First-principles data

crystal; symmetry; case; functional; result; measured
rhombohedral ZnS₂C₂O₆F₆; R3̄; 2D sheet, number of layers: 2; HSEsol; calculated smallest direct gap 8.215 eV; -
InGa4PAs4; Imm2; (010) surface, 8.1 Å film; HSE06; calculated smallest direct gap 1.826 eV; -
cubic NaBaHgBi(110) surface; F4̄3m; 8.5-Å-thick slab; HISS+SOC; calculated smallest direct gap 0.558 eV; -
tetragonal BeCu₂I₄(101) surface; I4̄2m; 10.5-Å-thick slab; r2SCAN+D4; calculated smallest direct gap 3.159 eV; -
orthorhombic La₂GeS₅(100) surface; Pbam; 7.7-Å-thick slab; r2SCAN+rVV10; calculated smallest direct gap 0.969 eV; -
monoclinic BaScAuTe₃; P2₁/m; -; HSEsol; "calculated smallest direct gap 0.821 eV; hole mass (harmonic mean over directions) 0.321 m_e"; -
MgSn3O4; I4mm; -; HSEsol; calculated smallest direct gap 2.302 eV; -
KNaZnSe2; -; (001) film, about 8 Å thick (on the ordered crystal's own axes), with Te for the outermost Se; LDA; calculated smallest direct gap 1.756 eV; -
CdHgOSe; Pca21; (100) surface, 6.7 Å film; r2SCAN+rVV10; calculated smallest direct gap 1.002 eV; -
orthorhombic ScAgSnS₃; Cmcm; -; HSE06; calculated smallest direct gap 1.934 eV; -
monoclinic BeCuGaSe₃(010) surface; Cm; 7.7-Å-thick slab; PBEsol; calculated smallest direct gap 1.307 eV; -
YAl₃O₆; -; (100)-oriented film, around 10 Å in thickness, indices relative to the ordered structure's axes, outermost Al exchanged for Lu; HSE06; calculated smallest direct gap 1.441 eV; -
orthorhombic CdZn₂STe₂; Imm2; -; HISS+SOC; "calculated smallest direct gap 1.735 eV; hole mass (harmonic mean over directions) 0.263 m_e"; -
hexagonal silver fluoride(101̄0) surface; P6₃/mmc; 7.9-Å-thick slab; HSE12; calculated smallest direct gap 2.123 eV; bulk AgF (Fm-3m): smallest direct gap 4.63 eV (single crystal, direct transition at zone centre)
alpha-cristobalite germanium dioxide(101) surface; P4₁2₁2; 4.1-Å-thick slab; HISS; calculated smallest direct gap 6.557 eV; bulk GeO2 (rutile, P42/mnm): band gap 4.68 eV
orthorhombic Sc₂SbBi(010) surface; Pbcm; 3.6-Å-thick slab; LDA; calculated smallest direct gap 0.318 eV; -